Simulation summary

When FePI [Pmn21] is calculated with GGA-PBEsol, the calculated maximum gap around the Fermi energy is 0.343 eV and the calculated occupied-unoccupied gap is 0.343 eV. We ran GGA-PBE on intermetallic ScHfRu2(110) surface [P4/mmm] (6.8 Å film) and found that its surface energy per unit area is 2.21 J m⁻². When the (010) facet of hafnium zirconium silicide (HfZrSi2) [P21/c] (13.8 Å film) is calculated with GGA-PBEsol, the vacuum work function is 2.78 eV. We ran PW91 on a (100) film of zirconium titanium oxide (ZrTiO4) (about 10 Å thick, with Se for the outermost O) and found that its E_vac − E_CBM is 4.80 eV.